Calculated properties

- clean Ru(0001) surface, reaction [C5HF6O2]* + Ru(tmm)(CO)3 → [C5HF6O2]Ru(tmm)(CO)2* + CO (Ru(tmm)(CO)3 = tricarbonyl(trimethylenemethane)ruthenium) at a full inhibitor layer of hexafluoroacetylacetone (enol) (bound by Hhfac → C5HO2F6* + ½ H2; 2.5 per nm²), in-plane cell area 1.57 nm², pressure of the gas 10 Pa: transition-state theory on r2SCAN+rVV10 (remark: not checked against measurements; from a constrained structure, not a true saddle; with estimated vibrations) log10(ν / s⁻¹) of the reaction out of the adsorbed state at 250 °C 12.5, log10(k/s⁻¹) from the adsorbed state at 250 °C -17.7
- clean Cu(111) surface, reaction [C5H7N2]* + Ru(tmm)(CO)3 → [C5H7N2]Ru(tmm)(CO)2* + CO (Ru(tmm)(CO)3 = tricarbonyl(trimethylenemethane)ruthenium) at a full inhibitor layer of 1,3-dimethylimidazol-2-ylidene (bound by IMe → C5H7N2* + ½ H2; 3.4 per nm²), in-plane cell area 1.48 nm², pressure of the gas 10 Pa: transition-state theory on r2SCAN+rVV10 (remark: not checked against measurements; from a constrained structure, not a true saddle; with estimated vibrations) log10(ν / s⁻¹) of the reaction out of the adsorbed state at 250 °C 12.6, log10(k/s⁻¹) from the adsorbed state at 250 °C -25.9